1. one Ar atom on free-standing graphene with a trivacancy: r2SCAN+rVV10 (remark: r2SCAN+rVV10 missed its lab check on the few such cases measured) energy of the penetration transition state with respect to the free gas 4.71 eV, E_ads (physisorption, negative = bound) -0.115 eV